Computed values

Formula	Symmetry	System	Functional	Remark	Result
indium monophosphide (InP)	F-43m	relaxed [100] tensile loading at a fixed hydrostatic pressure of 4 GPa, with the pressurized crystal as the stress and strain reference	r2SCAN	past the first instability in r2SCAN	lowest phonon frequency at 25% tensile strain (small-supercell wavevectors, translational modes excluded, negative if imaginary) 1.30 THz
the reaction Ta(CH3O)5(NH2)* → Ta(CH3O)4(NH2)* + CH3O* on N-terminated ε-TaN(10-11)	-	-	RPBE//rev-vdW-DF2	an earlier saddle may be higher; no saddle was found on the path	maximum energy along the proposed reaction path, relative to the adsorbed reactant 0.16 eV
polar orthorhombic (Pca21) ZrO2 with Sr on 6.25% of the cation sites and W on 6.25% of the cation sites	-	stress-free, Zr28Sr2W2O64 SQS supercell, one configuration	HSE06	not checked against measurements	cell parameter a 5.319 Å; lattice parameter b 5.090 Å; unit-cell edge c 5.119 Å
gaseous Rh(Me-amd)(C2H4)2	-	name: (N,N'-dimethylacetamidinato)bis(ethylene)rhodium	G0W0@ωB97X-D3(BJ)//ωB97X-D3(BJ)	not checked against measurements	IE of occupied level 7, numbered from the top with degenerate levels merged 11.1 eV; IE of occupied level 8, numbered from the top with degenerate levels merged 11.6 eV; IE of occupied level 9, numbered from the top with degenerate levels merged 11.8 eV; IE of occupied level 10, numbered from the top with degenerate levels merged 12.1 eV; IE of occupied level 11, numbered from the top with degenerate levels merged 12.9 eV; IE of occupied level 12, numbered from the top with degenerate levels merged 13.4 eV
vacancy on the Si site near the interface of SiO2 and relaxed Si0.5Ge0.5 (001)	-	4.9 Å into Si0.5Ge0.5 from interface 2, local environment 2 Ge + 2 Si	HISS	one site in one model; a nearby site is lower; a lower state of another sort isn't counted; not converged with the cell's size; the same calculation in HSE06 missed its lab check	effective U for charge state 0 0.76 eV
wurtzite AlN	P63mc	Be on Al's site next to Li on Al's site, charge -1, spin 1, about C1 symmetry, nucleus: Be with 4 N at 1.78 to 1.84 Å, part of the defect, 1.78 Å from the atom with the most spin	r2SCAN on HSE06 geometries	-	A_iso(⁹Be) 2.37 MHz; ⁹Be anisotropic hyperfine parameter b (A∥ = a + 2b) -0.49 MHz; ⁹Be nuclear quadrupolar coupling constant C_Q 0.23 MHz; integrated spin magnetization in the atom's Voronoi volume -0.007 electrons
diamond (carbon)	-	Mg–N defect pair (Mg_C–N_C), charge state -1, C_3v symmetry	RPBE at r2SCAN's lattice	-	average distance between the defect N atom and 3 neighboring C atoms 1.482 Å
oxygen-vacancy–nitrogen complex near the amorphous HfO2/amorphous SiO2 interface (model no. 2)	-	at a depth of 1.0 Å in amorphous HfO2 from interface 1	r2SCAN	one site in one model; a metastable level in HSE06; includes a wider rearrangement of the stack; an unsure charge correction; the same calculation in HSE06 missed its lab check	E(+4/+3) − E_V, with E_V of amorphous HfO2 1.17 eV
gaseous Cu(nacnac)(C2H4)	-	name: (N,N'-dimethyl-2,4-pentanediiminato)(ethylene)copper	ωB97M-V//ωB97X-D3(BJ)	-	N 2p contribution to the hole orbital after ionisation without geometry relaxation 47 %; C 2p contribution to the hole orbital after ionisation without geometry relaxation 44 %; H 1s contribution to the hole orbital after ionisation without geometry relaxation 6 %; RMS radius of the vertically ionized orbital 2.0 Å
in-plane migration of the substitutional Ti plus Rh-site vacancy pair along the Σ3 (112)[1-10] symmetric tilt boundary of RhAl with the CsCl structure	-	-	r2SCAN	not checked against measurements; a path might leave an antisite behind	migration barrier E_m, [1-10] direction 3.20 eV
amorphous indium-gallium oxide (1:5 In:Ga)	-	O atom (bonded to 1 In and 2 Ga; 3.99 Å from the defect) at an O vacancy (charge +2; the missing O was bonded to 3 Ga; nearest metals Ga at 1.8 Å, Ga at 1.9 Å, Ga at 3.3 Å, Ga at 3.5 Å and Ga at 3.6 Å)	HSE06 on r2SCAN geometries	such values missed their lab check; a learned potential made the glass; includes a lasting rearrangement of the glass	NQCC C_Q for ¹⁷O 5.64 MHz
clean m-HfO2(-111)	-	Cl atom (in Cl4Nb; bonded to Nb, and to Hf of the surface; one of 3 alike) of reacted NbCl5 (split into Cl4Nb (on Hf and O) and Cl (on Hf)), areal coverage of 0.76 per square nanometer	r2SCAN ΔSCF on r2SCAN+rVV10 geometries	its lab check passed, but had no case like this; other products may be lower	Cl 2p3/2 core-level binding energy (CLBE, from the surface's pre-adsorption vacuum level, aligned to one measured peak) 203.92 eV
the reaction cyclo[C(CH2CH3)(SiI)CHCHCHCH]* → cyclo[C(CH2CH3)(Si)CHCHCHCH]* + I* on Co/Si-terminated CoSi2(110)	-	-	RPBE//rev-vdW-DF2	not checked against measurements	energy change of the surface reaction, each species adsorbed on its own -0.54 eV
nickel monosilicide (NiSi)	Pnma	freestanding 3 nm (010) film, 18 atomic planes, ordered array of 3.5 H adatoms per nm² on the upper surface	RPBE on rescaled r2SCAN geometries	not checked against measurements	surface binding energy per adsorbed H atom with respect to ½ H2 (negative if favourable, not ZPE-corrected) -0.36 eV
homogeneous gas-phase protolytic reaction between Ru(NH2)F4 and NH3 producing Ru(NH2)2F3 and HF	-	-	ωB97X-D3(BJ)	-	doublet TS entropy relative to isolated reactants (T = 298 K, p = 1 bar) -159.7 J/(mol K); ZPE contribution to ΔH‡ relative to the separated reactants on the doublet surface 1.1 kJ mol⁻¹
GaSb	F-43m	Mg on Ga's site at the Ga core of the 30° Shockley partial, Burgers vector 1/6⟨112⟩, line along ⟨110⟩, glide plane (111), core structure: glide set, with its core atoms paired along the line, one defect per 17.3 Å of line	dielectric-dependent r2SCAN hybrid on r2SCAN geometries	the same calculation in r2SCAN missed its lab check in Si; includes the potential of a charged line, which depends on the cell; an electronic state is unsure	E_b to the dislocation (q = -1, E_b > 0 attractive) 0.22 eV
O-site F dopant in amorphous InGaZnO (In/Ga/Zn = 1/4/1)	-	O site originally coordinated by two Ga at 1.87 and 2.10 Å and one In at 2.18 Å	DD-PBE0	a learned potential made the glass; not checked against measurements; one site in one model	Fermi level, counted upwards from the conduction band minimum, at which the ion takes two electrons and parts into a neutral O vacancy and a distant ion (charge +1) 0.53 eV
polar orthorhombic (Pca21) HfO2 with Sr on 6.25% of the cation sites and Ta on 12.5% of the cation sites	-	zero stress, single Hf26Ta4Sr2O64 SQS, single domain, axis 1 ∥ long axis, axis 3 ∥ P (fluorite reference)	LDA	not checked against measurements	33 component of the piezoelectric stress tensor e -1.15 C/m²; 31 component of the piezoelectric stress tensor e -1.50 C/m²; 32 component of the piezoelectric stress tensor e -1.48 C/m²; 15 component of the piezoelectric stress tensor e -0.06 C/m²; 24 component of the piezoelectric stress tensor e 0.87 C/m²
Si dangling bond (backed by two N and one O) with added O near the interface of Si4O5N2 on Si(001)	-	at a depth of 4.1 Å in amorphous Si4O5N2 from interface 1	HISS	one site in one model; the site was built around H, so may be tight; a lower structure may be missing; the passivant also bonds to other atoms; its rebonding leaves an atom further out short of a bond; not checked against measurements	energy of passivation with O2 molecules as the source or sink of atoms (E_F midway between the Si VBM and CBM, negative if exothermic) -4.00 eV; passivation reaction energy (negative if exothermic) from H2O, releasing H2, Fermi level at mid-gap of Si -1.24 eV
gas-phase reaction between OsO4 and N2H4 yielding the addition product OsO3(NH2NH)(OH)	-	-	ωB97M-V//ωB97X-D3(BJ)	not checked against measurements; part of the path wasn't followed, so the barrier may be higher	enthalpic barrier at 298 K from infinitely separated reactants along the singlet reaction path 106.7 kJ mol⁻¹
BPSG dielectric containing three boron and two phosphorus atoms per 14 silicon atoms (represented by Si28B6P4O75)	-	reaction P-O + HCl → P-Cl + H-O of one molecule with one P-O bond, at the transition state for a representative 1.56 Å P–O bond, attacked P coordinated by 4 O, leaving O by 1 P and 1 Si at 147° to the bond	r2SCAN+rVV10	the glass is a bond-switching model	partial charge of the attacked phosphorus from Bader analysis 3.42 e; QTAIM charge of the leaving O atom -1.45 e; QTAIM charge of the molecule's Cl atom -0.56 e; Bader charge of the transferred hydrogen 0.65 e
zinc-blende gallium monophosphide	F-43m	Mg–O defect pair (Mg_Ga–O_P), charge -1, spin 1/2, about Cs symmetry, nucleus: O with 2 Ga at 1.94 Å and 1 Mg at 2.00 Å, part of the defect, 2.89 Å from the atom with the most spin	r2SCAN on HSE06 geometries	-	¹⁷O C_Q -5.36 MHz; integrated spin magnetization in the atom's Voronoi volume 0.095 electrons
cubic Y2O3	Ia-3	Ca on Y's site next to interstitial H, in its lowest form at each charge	HSE06	its two charges lie on unlike sites or axes; not checked against measurements	ε(+1/0) − E_v 0.38 eV; ∂(ε(+1/0) − E_VBM)/∂P -11 meV/GPa; pressure coefficient of the depth of the (+1/0) charge transition level below the conduction band edge 40 meV/GPa
Mg-doped (10-13)[1-210] symmetric tilt grain boundary in hcp Ru	-	occupying Ru lattice sites, 4.5 solutes per nm²	PBEsol + Landauer transport	the same calculation in r2SCAN missed its lab check on pure metals' clean boundaries; may not be converged	solute-induced increase in specific grain boundary resistance 0.347 fΩ m²; RA 0.667 fΩ m²; mean reflection coefficient for electrons 53.8 %; specific Landauer conductance (per unit area) 0.8064 ×10¹⁵ S/m²